When the reaction Al(CH3)2* → Al(CH3)* + CH3* on Rh(211) is calculated with rev-vdW-DF2 (remark: this method puts whole depositions too far uphill), the reaction energy for separately adsorbed reactants and products is -0.64 eV.
We ran r²SCAN+rVV10 on the reaction [C6H4N3]* + Hf(NMe2)4 → NMe2* + [C6H4N3]Hf(NMe2)3 (Hf(NMe2)4 = tetrakis(dimethylamido)hafnium) at a full inhibitor layer of benzotriazole (bound by benzotriazole + OH* → C6H4N3* + H2O; 2.1 per nm²) on a-SiO₂ with an OH site density of 4.1 sites/nm² (1.45 nm² cell) (remark: not checked against measurements; one patch of a glass that a learned potential made; the slab has a lower form) and found that its final-state energy with products adsorbed, relative to reactants at infinite separation is -1.69 eV and its ΔE, separated reactants → separated products is -0.51 eV.
When the reaction MoCl5 → MoCl4* + Cl* at a full inhibitor layer of pivalic acid (bound by tBuCOOH + OH* → C5H9O2* + H2O; 3.6 per nm²), less one molecule per cell, on a-Al₂O₃ with an OH site density of 7.2 sites/nm² (1.11 nm² cell) is calculated with r²SCAN+rVV10 (remark: not checked against measurements; a surface atom is drawn up, over an unknown barrier; in the adsorbed product the ligand only bridges to the surface; one patch of a glass that a learned potential made; other bonds change too; the slab has a lower form), the final-state energy with products adsorbed, relative to reactants at infinite separation is -2.09 eV.
When CH₃NCH₂_ad → CH₂NCH₂_ad + H_ad on PtSi (011) (Si-terminated, axes b < a < c) is calculated with r²SCAN+rVV10//rev-vdW-DF2 (remark: not checked against measurements), the reaction energy for separately adsorbed reactants and products is 0.31 eV.
When the surface reaction CHCHCHCHC(ads) + O(ads) → CHCCHCHC(ads) + OH(ads) on Ru(101̄1) is calculated with r²SCAN+rVV10//rev-vdW-DF2 (remark: not checked against measurements), the reaction energy for separately adsorbed reactants and products is 0.51 eV.
We ran RPBE//r²SCAN+rVV10 on the reaction PhSH → S* + C6H5* + H* (in which further bonds part too; PhSH = benzenethiol) on clean W(110) (1.13 nm² cell) (remark: not checked against measurements; other bonds change too) and found that its final-state energy with products adsorbed, relative to reactants at infinite separation is -4.12 eV.
We ran rev-vdW-DF2//r²SCAN+rVV10 on the reaction triazole → C2H3N3* (with its ring open; triazole = 1,2,4-triazole) on bare TiN(100) slab (1.16 nm² cell) (remark: not checked against measurements) and found that its final-state energy with products adsorbed, relative to reactants at infinite separation is -1.67 eV.
We ran rev-vdW-DF2 on N₂H₄(ads) → 2 NH₂(ads) on Mo(110) with 8.0 preadsorbed O atoms per nm² (1.12 nm² cell) (remark: not checked against measurements) and found that its reaction energy for separately adsorbed reactants and products is -2.21 eV.